| formula | symmetry | system | method | remark | result |
|---|---|---|---|---|---|
| hydroxylated monoclinic ZrO<sub>2</sub>(001) surface with a bridging OH density of 7.5 nm⁻² | - | reaction O-H* + Hf(NMe2)4 → O-Hf(NMe2)3* + HNMe2 (first ligand exchange), 1.07 nm² cell | r²SCAN+rVV10 | not checked against measurements | reaction energy ΔE, separated reactants → separated products -2.31 eV; energy of reaction from isolated reactants to isolated products, at the best site identified -2.83 eV; E(adsorbed products) − E(separated reactants), before desorption -2.90 eV; product desorption energy 0.59 eV |
| Cu | Fm-3m | cleavage through a sheet of Pt on Cu sites in the (111) plane, 4.52 Pt per nm² or 1 per 4 primitive cells of the plane, neutral cell, cut between atomic planes 2.06 Å apart | PBEsol on rescaled r²SCAN geometries | not checked against measurements | change in rigid work of separation per Pt atom relative to the pure crystal -0.06 eV; peak cohesive stress in unrelaxed cleavage, approximated by the stress at r2SCAN's peak-stress opening 24.3 GPa; relative shift of the maximum traction from the pure-crystal value, estimated at the opening of maximum traction in r2SCAN 2.7 % |
| silicon-I | - | Na<sub>i</sub>-Pt<sub>Si</sub>, net spin 1 μB at charge 0 and 0 μB at charge -1 | r2SCAN meta-GGA | the spin is unsure; such values missed their lab check | Franck–Condon shift d<sub>FC</sub> in charge state 0, from the geometry of charge state -1 0.12 eV; Huang–Rhys factor on the q = 0 potential energy surface, starting from the q = -1 structure 6.3; effective mode energy in charge state 0, one-dimensional 0/-1 configuration coordinate 19 meV; Franck–Condon shift d<sub>FC</sub> in charge state -1, from the geometry of charge state 0 0.10 eV; Huang–Rhys factor on the q = -1 potential energy surface, starting from the q = 0 structure 5.8; effective mode energy in charge state -1, one-dimensional 0/-1 configuration coordinate 18 meV |
| surface decomposition of AlCl3I* to AlCl3* + I* on the Al termination of θ-CuAl2(001) | - | - | rev-vdW-DF2 | - | r(Al···I) of the scissile bond in the transition structure 3.40 Å; ν<sub>imag</sub> of the transition state (magnitude, slab frozen) 14 cm-1; ZPVE correction to the forward barrier height 0.00 eV |
| Ca<sub>2</sub>LiSi<sub>3</sub> | #58 | r2SCAN structure, axes c < a < b | HSE06 hybrid DFT | - | ballistic conductance per unit area across the (111) plane 0.264 ×10¹⁵ S/m² |
| CCHCCHC(ads) → CCHC(ads) + CHC(ads) on Ni(111) | - | - | harmonic transition-state theory on RPBE//rev-vdW-DF2 | - | 200 °C forward rate constant, log10(k/s⁻¹) -2.2; 300 °C forward rate constant, log10(k/s⁻¹) 0.6; 400 °C forward rate constant, log10(k/s⁻¹) 2.6; log10 of the reverse rate constant in s⁻¹ at 300 °C, per site at unit coverages 4.1 |
| post-reaction complex of the ligand exchange RhCl(PF3)2 + AlH3 → RhH(PF3)2 + AlH2Cl in the gas phase | - | singlet | ωB97X-D3(BJ) | - | Rh-Cl bond length (bond that breaks during the reaction) 3.93 Å; Mayer bond order (MBO) of the Rh–Cl bond cleaved during the reaction 0.02; Al-H bond length (bond that breaks during the reaction) 1.81 Å; Mayer bond order (MBO) of the Al–H bond cleaved during the reaction 0.43; Rh-H bond distance (bond that forms during the reaction) 1.69 Å; Mayer bond order of the Rh–H bond formed in the reaction 0.48 |
| surface reaction CH<sub>3</sub>CHC_ads → CH<sub>2</sub>CHC_ads + H_ads on single-crystal Mo(110) | - | - | optB88-vdW//rev-vdW-DF2 | the same calculation in rev-vdW-DF2 missed its lab check | E<sub>TS</sub> − E<sub>IS</sub>, with the adsorbed reactant as initial state 0.42 eV |
| H/Si<sub>0.5</sub>Ge<sub>0.5</sub>(100)-(2×1) with two H per dimer, one on each atom | - | F atom (in F4S, which has no bond to the surface; bonded to S; F-S 1.56 Å; one of 2 alike) of reacted SF6 (split into F4S (with no bond to the surface) and 2 × F (on Si)), coverage 0.82 per nm² | HSE06 ΔSCF on r²SCAN+rVV10 geometries | not checked against measurements; one random arrangement of the alloy; other products may be lower; less sure, as electrons probably drifted into a level that the hole pulls down; a charge-transfer final state, so the main line may lie higher | F 1s binding energy shift relative to F bonded to S in gas-phase SF<sub>6</sub> -2.02 eV |
| reaction of surface-bound NH<sub>3</sub> with one iodine adatom to yield NH<sub>2</sub> and HI, both adsorbed, on the Si-terminated (210) face of TiSi (b axis shortest, a axis longest) | - | - | rev-vdW-DF2 | - | r(N···H) of the scissile bond in the transition structure 2.99 Å; r(H···I) of the newly forming bond in the transition structure 1.65 Å; ν<sub>imag</sub> of the transition state (magnitude, slab frozen) 120 cm-1; net charge on the adsorbate at the saddle point (Bader partitioning) -0.49 e; ZPVE correction to the forward barrier height -0.21 eV |
| amorphous InGaZnO_x (In/Ga/Zn molar ratio 4/1/1) | - | In atom (bonded to 5 O and 1 H; to 5 O without the defect; 2.07 Å from the defect) at interstitial H (charge -1; as H on metal; nearest metals Zn at 1.7 Å, In at 2.1 Å, Ga at 2.2 Å, In at 3.2 Å and In at 3.7 Å) | LAK on r²SCAN geometries | such values missed their lab check, which had only other elements; a learned potential made the glass; usually not the lowest form at this charge; includes a lasting rearrangement of the glass | ¹¹⁵In quadrupolar coupling constant C_Q -428 MHz |
| gas-phase dissociative electron attachment e⁻ + ZrCl4(NHMe2) → ZrCl3(NHMe2)⁻ + Cl | - | - | r²SCAN-D4//ωB97X-D3(BJ) | not checked against measurements; a ground state's spin is unsure | E<sub>th</sub> (thermochemical, 0 K) 4.05 eV |
| two-atom system of uncharged N and Fe in free space | - | lowest electronic state found, spin-unrestricted | scalar-relativistic MP2 | unlike r2SCAN's | 2M_S at R = 1.3 Å 1; 2M_S at R = 1.4 Å 1 |
| silicon-doped Hf<sub>0.5</sub>Zr<sub>0.5</sub>O<sub>2</sub>, antipolar orthorhombic phase (Pbca), dopant concentration 6.25% of cation sites | - | clamped to the polar phase's (001) plane at -2% biaxial strain, in its own lowest orientation, one quasi-random Hf15Zr15Si2O64 cell | HSE06 on r²SCAN+rVV10 geometries | not checked against measurements | relative energy with respect to the ferroelectric Pca2_1 film -0.3 meV per formula unit |
| added W atom in a-Ta<sub>75</sub>Si<sub>25</sub> | - | relaxed from the largest voids, mean over sites | r2SCAN meta-GGA | a learned potential made the glass | q<sub>Bader</sub>(W) at the lowest-barrier saddle point -0.57 e; W Bader volume in the transition state for the lowest-barrier migration hop 18.9 Å^3; atomic magnetic moment of W at the saddle of the minimum-barrier hop 0.0 μ_B; NN distance of W (saddle point, lowest-barrier hop) 2.48 Å |
| hydroxylated monoclinic HfO<sub>2</sub>(-111) with terminal and bridging OH densities of 2.3 and 2.3 nm⁻² respectively | - | gain peak (mostly the bend of NH bonded to C and Hf) in the infrared difference spectrum (after less before, reacting groups only, field normal to the surface, 20 cm-1 line width) of the step OH* + aniline → NHPh* + H2O, 1.3 nm² cell | r²SCAN+rVV10 | not checked against measurements; the product may have lower forms | IR intensity gained per cell (single-line equivalent at equal height) 19 km/mol |
| porous organosilicate glass (SiCOH) with two methyl groups to three Si (modelled as Si27C18O45H54) | - | reaction Si-O + HCl → Si-Cl + H-O of one molecule with one Si-O bond, at one 1.62 Å bond picked as typical, with the attacked Si bonded to 3 O and 1 C, and the leaving O to 2 Si at an angle of 150° to the bond, at the transition state | r²SCAN+rVV10 | the glass is a bond-switching model | net Bader charge of the silicon atom under attack 3.04 e; q<sub>Bader</sub>(leaving O) -1.52 e; net atomic charge of the molecule's Cl from Bader analysis -0.73 e; Bader charge of the transferred hydrogen 0.66 e |
| CH<sub>3</sub>CH(CH<sub>3</sub>)NC(CH<sub>2</sub>)NCH(CH<sub>3</sub>)CH<sub>3</sub> adsorbate on NiSi<sub>2</sub>(111), Si-terminated | - | - | rev-vdW-DF2 | - | net adsorbate charge (Bader partitioning of the electron density) -2.20 e; Δφ on adsorption at 1.54 nm² per adsorbate -0.61 eV; highest harmonic vibrational frequency of the adsorbate 3039 cm-1 |
| two-atom system of uncharged Al and Nb in free space | - | lowest electronic state found, classical scattering by the repulsive part of the potential, Nb striking Al at rest, by laboratory energy | scalar-relativistic r²SCAN | not checked against measurements | S<sub>n</sub> at 444 eV 585 eV Å²; S<sub>n</sub> at 1333 eV 1010 eV Å²; S<sub>n</sub> at 4443 eV 1620 eV Å²; S<sub>n</sub> at 13330 eV 2300 eV Å² |
| amorphous In-Ga-Zn oxide (In:Ga:Zn = 3:2:1) | - | O atom (bonded to 1 In and 3 Ga; to 1 In and 2 Ga without the defect; 3.09 Å from the defect) at interstitial H (charge -1; as H on metal; nearest metals Ga at 1.6 Å, In at 2.5 Å, In at 2.7 Å, Ga at 3.2 Å and Ga at 3.3 Å) | r2SCAN meta-GGA | not checked against measurements; a learned potential made the glass; usually not the lowest form at this charge; includes a lasting rearrangement of the glass; without the cell's charged background, about 0.2 eV higher per unit of positive charge; with the core hole its sign may differ | O 1s XPS binding energy shift (initial-state approximation) referenced to the mean of all O sites in the defect-free film 0.01 eV; O 1s BE shift (initial state only, same atom, defective minus pristine) 0.13 eV |
| fcc Ir(111)/bcc Mo(110)/fcc Ir(111) trilayer with a spacer 7 atomic planes thick | - | listed from the bottom up, matched at 15:14:15 surface cells, strained by up to 1.4%, each crystal's close-packed rows turned from the last one's by 11° then 11°, the two leads aligned | r2SCAN meta-GGA | an idealized interface | interplanar spacing across the interface between Mo and the upper Ir 2.29 Å; d<sub>min</sub>(Mo–Ir) at the top Mo/Ir interface 2.48 Å |
| Ru self-diffusion in bulk Ru | - | - | RPBE | the same calculation in r2SCAN missed its lab check | migration barrier of the Ru vacancy 2.19 eV; migration barrier of the Ru self-interstitial 0.00 eV |
| adsorbed NH on Al/Rh-terminated RhAl(110) | - | - | rev-vdW-DF2 | - | closest N(ads)–Al(surf) contact 1.89 Å; closest N(ads)–Rh(surf) contact 2.34 Å; nitrogen–hydrogen bond length in the adsorbate 1.03 Å |
| Cl⁻ production by DEA to gas-phase TaOCl<sub>2</sub> with TaOCl as the neutral fragment | - | - | PBE0-D3(BJ)//ωB97X-D3(BJ) | not checked against measurements; a ground state's spin is unsure; lacks the spin-orbit correction | E<sub>th</sub> (thermochemical, 0 K) 1.80 eV |